First-principles data

1. NbMnCoAl in F-43m, cubic: SevenNet-l3i5 (machine-learned potential) heat of formation -0.35 eV per atom
2. NiAuPb4 in I422, tetragonal: MACE-MPA-0 (machine-learned potential) heat of formation 0.04 eV per atom
3. Tl2MnO2F in C2/m, monoclinic: PBE+U heat of formation -1.53 eV per atom
4. HfNb3O8 in Cm, monoclinic: r²SCAN (remark: doubtful: it includes the strain energy of another functional's geometry) heat of formation -2.83 eV per atom
5. YMn2Al3 in P6/mmm, hexagonal: DFT-LDA (remark: doubtful: it includes the strain energy of another functional's geometry) heat of formation -0.20 eV per atom
6. Fe7Co4Ni3 in P4mm: MACE-MPA-0 (machine-learned potential) heat of formation 0.00 eV per atom
7. Ta2Zr3CN4 in I4/mmm: PET-MAD-S 1.6 (machine-learned potential) heat of formation -1.41 eV per atom
8. AsNbO4 in P-1: r²SCAN heat of formation -2.20 eV per atom
9. FeCo2Pd2 in I4/mmm, tetragonal: MACE-MPA-0 (machine-learned potential) heat of formation 0.02 eV per atom
10. La2Pd3IrPb4 in P4mm: r²SCAN (remark: doubtful: it includes the strain energy of another functional's geometry) heat of formation -0.56 eV per atom
11. TiSiO4 in P2, monoclinic: GGA-PBEsol heat of formation -2.95 eV per atom
12. Sc2InN3 in Immm, orthorhombic: GGA-PBEsol (remark: doubtful: it includes the strain energy of another functional's geometry) heat of formation -1.28 eV per atom